Simulation summary

crystal & space group & method & E_form [eV atom⁻¹] \\
\hline
SrCoPdAs₂ & I4̄m2 & r2SCAN meta-GGA & -0.68 \\
BiInWO₆ & P3̄1c & r2SCAN meta-GGA & -1.87 \\
ZnInGa₄ & C2/m & r2SCAN meta-GGA & 0.09 \\
C9H8MnO8 & P-1 & r2SCAN+rVV10 & -0.80 \\
Zr₈Bi₂S & C2/m & r2SCAN meta-GGA & -0.55 \\
ScCu3Si2 & Immm & r2SCAN meta-GGA & -0.36 \\
ZrCuAuAl & P6₃mc & r2SCAN meta-GGA & -0.51 \\
Sr4Rh2Ga3 & C2/m & r2SCAN meta-GGA & -0.51 \\
Ba2RhAgGa & P4/nmm & r2SCAN meta-GGA & -0.42 \\
Sc₅Hf₅Si₆ & Amm2 & r2SCAN meta-GGA & -0.77 \\
SrAg₁₂ & I4/mmm & r2SCAN meta-GGA & -0.06 \\
Ca₈CuAu₂ & Cm & r2SCAN meta-GGA & -0.30 \\
ScPd4 & Imma & r2SCAN meta-GGA & -0.65 \\
Mg₂AgZn₁₆ & R3m & r2SCAN meta-GGA & -0.03 \\
Mg₅Pd₂Ga₅ & C2/m & r2SCAN meta-GGA & -0.36 \\
DyHg & Pm3̄m & r2SCAN meta-GGA & -0.59 \\
Sr₂CrN₃ & Cmcm & r2SCAN meta-GGA & -0.99 \\
C₇H₂Cl₃N & P2₁/c & r2SCAN+rVV10 & 0.10 \\
Cu₂At₃ & Imm2 & r2SCAN+rVV10 & -0.01 \\
Cu₂Al₆O₅(BO₃)₄ & Cm & r2SCAN+U & -2.80 \\
Sr₆InGe₂ & Immm & r2SCAN meta-GGA & -0.52 \\
Gd3AgGeS7 & P63 & r2SCAN meta-GGA & -1.61 \\
TlNpO3 & P4/mbm & r2SCAN+U & -2.51 \\
Mg₁₄CoFeO₁₆ & Pmmm & r2SCAN+U & -2.83 \\
FeBrCl & Cmc2₁ & r2SCAN+U+rVV10 & -1.02 \\
PtSnBi₃ & C2/m & r2SCAN+rVV10 & -0.09 \\
Pt₄Ag₇ & Cm & r2SCAN meta-GGA & -0.03 \\
Sr₂Pd₅As₄ & Fmmm & r2SCAN meta-GGA & -0.70 \\
Pd4Ag3Al & I4/mmm & r2SCAN meta-GGA & -0.33 \\
Ba₃Y₂H₂O₅ & Imm2 & r2SCAN meta-GGA & -2.71 \\
Ti₂Al₆Si & C2/m & r2SCAN meta-GGA & -0.30 \\
MnIr4Ga3 & I4/mmm & r2SCAN meta-GGA & -0.49 \\